Computed values

Q: What does HSE06+D3 give for Bi2Se3 [R-3m]?
A: The net moment is 0.0 μB/atom.

Task: estimate the optB86b-vdW result for K2Y2S3 [#166].
Answer: net moment 0.0 μB/atom

Q: What does r2SCAN+U give for Rb2UBr6 [P21/c] (remark: the magnetic order is undecided)?
A: The net moment is 0.2 μB/atom.

Q: What does HSE06+D3 give for WO2 [#194]?
A: The net moment is 0.0 μB/atom.

Task: estimate the DFT-r2SCAN result for AlV3O6 [#148].
Answer: net moment 0.0 μB/atom

Task: estimate the DFT-r2SCAN result for Y2In4O9 [#185].
Answer: net moment 0.0 μB/atom

Q: What does r2SCAN+rVV10 give for Cd6Te5S [#8]?
A: The net moment is 0.0 μB/atom.

Q: What does DFT-r2SCAN give for Na4V2O7 [P212121]?
A: The net moment is 0.0 μB/atom.

Q: What does r2SCAN+rVV10 give for K4Sc2S5 [#14]?
A: The net moment is 0.0 μB/atom.

Task: estimate the r2SCAN+rVV10 result for Cs2AgBr3 [#62].
Answer: net moment 0.0 μB/atom

Task: estimate the DFT-PBEsol result for KV2O5 [Pmmn].
Answer: net moment 0.0 μB/atom

Task: estimate the DFT-r2SCAN result for Ti2CuHg [#129] (remark: the magnetic order is undecided).
Answer: net moment 0.0 μB/atom

Task: estimate the DFT-r2SCAN result for Pt3InGa5 [#44].
Answer: net moment 0.0 μB/atom

Task: estimate the DFT-r2SCAN result for MnV2O3 [Cmcm].
Answer: net moment 0.0 μB/atom

Task: estimate the r2SCAN+rVV10 result for Rb3VTeSe3 [Pnma].
Answer: net moment 0.0 μB/atom

Task: estimate the r2SCAN+rVV10 result for CsIr2Sb2 [#139].
Answer: net moment 0.0 μB/atom